Crystal	Space group	Case	Theory	Remark	Result
antipolar orthorhombic (Pbca) Hf0.5Zr0.5O2 with La on 6.25% of the cation sites and compensating vacancies on 1.56% of the O sites	-	clamped to the polar phase's (111) plane at +2% biaxial strain, in its own lowest orientation, one quasi-random Hf15Zr15La2O63 cell	HSE06 on r2SCAN+rVV10 geometries	not checked against measurements	computed band gap (counting any defect levels) 5.33 eV
the reaction SiH3OC(CH3)(CHC(CH3)(O))* → SiH2OC(CH3)(CHC(CH3)(O))* + H* on Co/Si-terminated CoSi(100)	-	-	harmonic transition-state theory on RPBE//rev-vdW-DF2	a lower, chelated state may have been missed; it probably has a faster way to split	log10 of the forward rate constant in s⁻¹ (200 °C) 12.0; log10 of the forward rate constant in s⁻¹ (300 °C) 12.2; log10 of the forward rate constant in s⁻¹ (400 °C) 12.4
non-crystalline In–Ga–Zn oxide with [In]:[Ga]:[Zn] = 2:1:1	-	Ga atom (neighbours O at 1.80, 1.83, 1.86 and 1.89 Å; nearest metal Ga at 3.13 Å; 2.51 Å from the defect) at interstitial H (charge +1; as a hydroxyl; nearest metals Ga at 2.5 Å, In at 2.7 Å, In at 3.0 Å, In at 3.3 Å and Zn at 3.5 Å)	LAK on r2SCAN geometries	such values missed their lab check; a learned potential made the glass	quadrupole coupling C_Q of ⁷¹Ga 20.9 MHz; field-gradient asymmetry η 0.42
amorphous Al2O3 with 7.2 OH per nm²	-	reaction O-H* + WF6 → O-WF5* + HF, 1.11 nm² cell	optB88-vdW//r2SCAN+rVV10	not checked against measurements; one patch of a glass that a learned potential made; other bonds change too; the slab has a lower form	reaction energy (from the separated reactants to the adsorbed products) -1.03 eV; reaction energy (from the separated reactants to the separated products) -0.30 eV; desorption energy of the gaseous product 0.73 eV
GaAs	-	W substitutional on Ga, charge state +1, 2 unpaired electrons, free-carrier scattering neglected, defect concentration 1 × 10²⁰ cm⁻³	HSE06 (partly with r2SCAN force constants) + T-matrix and Boltzmann transport	the same calculation in r2SCAN missed its lab check on dopants that give free carriers; the defect's scattering is probably a little low; leaves out scattering by the defect's spin or reorientation	mean phonon-defect scattering rate (0.5 THz) 0.044 ns⁻¹; mean phonon-defect scattering rate (1 THz) 0.97 ns⁻¹; mean phonon-defect scattering rate (1.5 THz) 11 ns⁻¹; mean phonon-defect scattering rate (2 THz) 66 ns⁻¹; mean phonon-defect scattering rate (3 THz) 37 ns⁻¹; mean phonon-defect scattering rate (4 THz) 19 ns⁻¹
AlAs	-	O substitutional on As, net charge +1 e	DFT-r2SCAN	such values missed their lab check, which had only other elements	initial-state Al 2p binding-energy shift from the perfect crystal (mean over 3 atoms 1.9 Å from the defect's centre) 1.06 eV; initial-state Al 2p binding-energy shift from the perfect crystal (one atom 3.6 Å from the defect's centre) 0.95 eV; initial-state Al 2p binding-energy shift from the perfect crystal (mean over 2 atoms 4.3 Å from the defect's centre) 0.14 eV
amorphous Ga2O3 containing an O_i defect	-	at a site where it relaxes in charge state 0 to a peroxide ion, with O–Ga bonds of 1.95 and 2.10 Å on one O and 1.93 and 2.01 Å on the other	DFT-HSE06	a learned potential made the glass; not checked against measurements, and a related check on crystals missed; a single hole may be bound too weakly; one site in one model	transition level below conduction band (0/-1) 1.61 eV; transition level below conduction band (-1/-2) 1.60 eV; transition level above valence band (0/-1) 2.02 eV; transition level above valence band (-1/-2) 2.03 eV
AlH(CH3)Br adsorbed on Al-terminated Al3Ta(110)	-	-	RPBE//rev-vdW-DF2	the same calculation in rev-vdW-DF2 missed its lab check	adsorption energy (negative if bound) -1.36 eV; formation energy (against Al(s), HBr(g), CH4(g) and H2(g)) -1.36 eV
hydroxylated monoclinic HfO2(-111), with 2.3 terminal OH and 2.3 bridging OH per nm²	-	Si atom (bonded to 4 Cl, and to O of the surface) of intact adsorbed SiCl4, coverage 0.76 per nm²	r2SCAN+rVV10	at best metastable, as a reacted form is lower	shortest bond length Si-Cl 2.04 Å; longest bond length Si-Cl 2.26 Å; bond length Si-O (to the surface) 1.70 Å; height above the adsorbate-free surface's top heavy atom 1.5 Å
two H sitting in one O vacancy of amorphous In-Ga-Zn oxide having In:Ga:Zn = 3:1:2	-	-	DD-PBE0	a learned potential made the glass; not checked against measurements; in r2SCAN it would probably ionise first at some sites	standard deviation over sites of the lowest single-hop barrier (charge 0, H moves among the metals) 0.26 eV
gas-phase dissociation SnCl3(acac)⁺ → SnCl3⁺ + acac	-	acac: acetylacetonato	ωB97M-V//ωB97X-D3(BJ)	not checked against measurements	dissociation energy at 0 K 2.82 eV
alpha-quartz SiO2	P3221	P on Si's site next to a vacancy of O, net spin 0 μB at charge +3 and 1 μB at charge +2, in a metastable form at charge +2	DFT-r2SCAN	it has rearranged away from the named sites; the pair isn't bound at some charges; an unsure charge correction; the carrier changes its orbital on the way; such barriers missed their lab check, and real ones can be far lower	classical capture barrier from the configuration-coordinate curves (hole capture at charge +2) 0.02 eV; Marcus capture barrier (hole capture at charge +2) 0.00 eV